First-principles data

According to PBEsol on HSE06 geometries, a nearest-neighbor N_O–F_O pair in monoclinic Ga2O3 (charge +1, spin 1/2, on the O site with 3 Ga at a mean 1.91 Å and the O site with 3 Ga at a mean 1.87 Å, about C1 symmetry, nucleus: O with 3 Ga at 1.84 to 1.97 Å, 2.69 Å from the atom with the most spin) has a ¹⁷O hyperfine coupling (A_xx + A_yy + A_zz)/3 of -17.4 MHz, a ¹⁷O anisotropic hfi parameter (A∥ − a)/2 of -13.5 MHz, an e²qQ/h for ¹⁷O of 4.86 MHz and a ∫(ρ↑ − ρ↓) dV over the atom's Voronoi cell of 0.083 electrons.

According to r²SCAN+rVV10, a C atom (bonded to H, C and N; the lower in binding energy of 2 such) of gaseous imidazole (free molecule) has a r(C-H) of 1.08 Å, a C-C bond distance of 1.37 Å and a r(C-N) of 1.37 Å.